Q: What does HSE06 give for MgHfAg4 (#65)?
A: The formation energy is -0.08 eV per atom.

Task: estimate the PBEsol result for ordered Ba0.25Sr0.75AgIn (#6).
Answer: formation energy -0.37 eV per atom

Q: What does mBEEF give for Ta2P3 (#187)?
A: The formation energy is -0.60 eV per atom.

Q: What does r2SCAN+rVV10 give for YAlSe3 (#156) (remark: doubtful: it includes the strain energy of another functional's geometry)?
A: The formation energy is -1.53 eV per atom.